Hf3 S6 Y1 (C2/m) by r2SCAN+rVV10, from the optical spectrum -> free-carrier plasma frequency ωp 4.36 eV
(110) chalcopyrite ZnGeSb2 surface by r²SCAN -> IP 4.74 eV
alpha-As2Te3, temperature: 300 by r2SCAN+rVV10 -> largest eigenvalue of κ_lat (r2SCAN, phonon BTE, T = 300 K) 2.23 W m⁻¹ K⁻¹, κL (avg., isotopically pure, 300 K, r2SCAN-BTE) 1.26 W m⁻¹ K⁻¹, r2SCAN BTE 4ph share of heat-carrying phonon scattering at T = 300 K 10.1 %, κ-weighted median phonon MFP (r2SCAN, BTE, 300 K) 10.1 nm, κL along a at 300 K (BTE, r2SCAN) 0.59 W m⁻¹ K⁻¹, BTE-calculated b-direction phonon thermal conductivity κph at 300 K in r2SCAN 2.23 W m⁻¹ K⁻¹ [experiment: thermal conductivity 0.025 W/(cm K) (300 K, lattice part)]
O4 Sn1 W1 (C2/c) by r2SCAN+rVV10 -> theoretical density 7.10 g/cm³, energy relative to competing phases 87 meV/atom, cohesive energy Ec 5.86 eV atom⁻¹
Ir1 P4 Rh3 Te4 (R3) by r²SCAN -> theoretical density 8.45 g/cm³, energy relative to competing phases 47 meV/atom, cohesive energy Ec 4.42 eV atom⁻¹
B5 F6 N5 Na1 P1 (P1) by r2SCAN+rVV10 -> total magnetic moment per atom 0.00 μB per atom
Y3S3Cl (Pm-3m) by r²SCAN -> E_f -2.04 eV atom⁻¹
V1 Zr1 (Pm-3m) by r²SCAN -> calculated energy band gap 0.00 eV